Simulation summary

According to PBEsol, TaBiCa₂O₆ (#123) has an atomic volume of 14.8 Å³/atom.
At the PBE level, Na2CaZrO4 (P1) shows a calculated band-gap energy of 3.43 eV.
According to rigid-ion Morse (force field), BaSrTi₂O₆ (BST 50/50) (#123) (+1.5% [001] uniaxial strain) has a strain energy of 1.220 meV/atom and a uniaxial stress σ (positive in tension) of 2.079 GPa.
At the LAK level, AlRuNb₄C₂ (#164) shows a density of electronic states g(E) within roughly 0.4 eV on either side of the Fermi level of 0.463 states/eV per atom.